Simulation summary

YAgOSe in R$\bar{3}$m, rhombohedral, (11$\bar{2}$0) surface plane, 5.9 Å film by r2SCAN+rVV10 (remark: doubtful: the cells may differ in a second way, such as a distortion that only some of them made, so their differences needn't come from the stated change) => electron affinity 3.24 eV
intermetallic MgW$_{4}$Ir$_{5}$ in P4/mmm, tetragonal, Mn atom occupying a W lattice site (site 1 of 2), 1 in 16 by PET-OMat-S (machine-learned potential) => energy of substitution 0.12 eV